How well do first-principles methods describe zircon-type ScAsO4 (I41/amd)?

Lattice constant c: calculated: DFT (PBE) 6.188 Å; HSE06 hybrid DFT 6.128 Å; DFT (PBEsol) 6.132 Å; r2SCAN meta-GGA 6.144 Å | lab: 6.113 Å (zircon); 6.112 Å (zircon type)
Lattice constant a: calculated: DFT (PBE) 6.825 Å; HSE06 hybrid DFT 6.742 Å; r2SCAN meta-GGA 6.744 Å; DFT (PBEsol) 6.739 Å | lab: 6.71 Å (zircon); 6.72 Å (zircon type)